## Pb6Se3S2 (C2/m)
DFT-HSE06 results
mixing enthalpy with respect to C2/m Pb6S5 and C2/m Pb6Se5: 7.344 meV/atom